Computed values

At the LAK level, TaPO5 (P4/nmm, no. 129) (pressurized to 5 GPa) shows a calculated Eg of 4.55 eV.

According to rMGGAC, LaHTeSe (Pm, no. 6) has a calculated Eg of 2.39 eV.